We ran DFT-HSE06 on CuGa2Cl8 [P21/c] and found that its theoretical VBM–CBM gap is 3.0 eV. We ran DFT-HSE06 on Gd₂Mn₂O₇ [Fd3̄m, no. 227] and found that its theoretical VBM–CBM gap is 2.4 eV. We ran DFT-HSE06 on PbSbSe2F [P4/nmm] and found that its theoretical VBM–CBM gap is 0.4 eV. When C15H15BrO3 [P21] is calculated with r2SCAN+rVV10, the theoretical VBM–CBM gap is 2.8 eV. We ran DFT-HSE06 on CaMg₂TcN₄ [Pmn2₁, no. 31] and found that its theoretical VBM–CBM gap is 1.3 eV. When Cs₂PrNdS₄ [P2/m, no. 10] is calculated with DFT-HSE06 (remark: 4f levels left out), the theoretical VBM–CBM gap is 3.0 eV. When CsCdRhBr₆ [P312, no. 149] is calculated with DFT-HSE06, the theoretical VBM–CBM gap is 3.2 eV. When ZnBeSe₂ [Pna2₁, no. 33] is calculated with GW (G₀W₀@r2SCAN), the theoretical VBM–CBM gap is 4.1 eV. We ran DFT-r2SCAN on Bi₆TcO₁₂ [P1̄, no. 2] and found that its theoretical VBM–CBM gap is 0.6 eV. When Rb₂VSe₂S [C2/m, no. 12] is calculated with r2SCAN+rVV10, the theoretical VBM–CBM gap is 0.8 eV. When RuAs₄ [P1̄, no. 2] is calculated with DFT-r2SCAN, the theoretical VBM–CBM gap is 0.6 eV. When Ag₂Mn₂NpS₆ [C2/m, no. 12] is calculated with DFT-HSE06, the theoretical VBM–CBM gap is 0.4 eV. We ran DFT-HSE06 on Ge4Te2SeS [Fmm2] and found that its theoretical VBM–CBM gap is 0.2 eV. We ran DFT-r2SCAN on CoAgZn₆ [P4/mmm, no. 123] and found that its theoretical VBM–CBM gap is 0.0 eV. When BaSrYSbO₆ [F4̄3m, no. 216] is calculated with DFT-HSE06, the theoretical VBM–CBM gap is 5.6 eV. When Ca3InBi2N [Immm] is calculated with DFT-HSE06, the theoretical VBM–CBM gap is 0.0 eV. When K₃BiO₃ [I4̄3m, no. 217] is calculated with DFT-HSE06, the theoretical VBM–CBM gap is 4.1 eV. When Nb₄VMo₅ [P4/mmm, no. 123] is calculated with DFT-r2SCAN, the theoretical VBM–CBM gap is 0.0 eV. When stannite Cu₂MgSnSe₄ is calculated with DFT-HSE06, the theoretical VBM–CBM gap is 1.0 eV. When Rh₂PtSn₂ [Cmc2₁, no. 36] is calculated with DFT-HSE06, the theoretical VBM–CBM gap is 0.0 eV. When MgNiIr₂ [C2/m, no. 12] is calculated with DFT-HSE06, the theoretical VBM–CBM gap is 0.0 eV. When Sc₄TiGa₅ [P4/mmm, no. 123] is calculated with DFT-r2SCAN, the theoretical VBM–CBM gap is 0.0 eV. When K2CoCl4 [P21/m] is calculated with DFT-HSE06, the theoretical VBM–CBM gap is 4.7 eV. We ran DFT-r2SCAN on Ca3PtAl3Ge2 [P-62m] and found that its theoretical VBM–CBM gap is 0.0 eV. We ran DFT-HSE06 on Ag₂SbAsSe₄ [Imma, no. 74] and found that its theoretical VBM–CBM gap is 0.0 eV. We ran DFT-HSE06 on FeSi-type OsSi and found that its theoretical VBM–CBM gap is 1.1 eV. In the lab, it shows a band gap of 0.34 eV (direct). When LiGaSnF₆ [P312, no. 149] is calculated with DFT-HSE06, the theoretical VBM–CBM gap is 5.2 eV. When NaY₂AgS₄ [Imma, no. 74] is calculated with DFT-r2SCAN, the theoretical VBM–CBM gap is 2.1 eV. We ran r2SCAN+U on LiCoBO₃ [P1̄, no. 2] and found that its theoretical VBM–CBM gap is 3.8 eV. When Rb₂Pt₃NpO₁₂ [R3̄m, no. 166] is calculated with DFT-HSE06, the theoretical VBM–CBM gap is 0.0 eV. When Ho₃NTe₃ [P2₁/c, no. 14] is calculated with DFT-HSE06 (remark: 4f levels left out), the theoretical VBM–CBM gap is 1.7 eV. When Fr₂CuMnS₄ [Fddd, no. 70] is calculated with r2SCAN+rVV10, the theoretical VBM–CBM gap is 0.4 eV.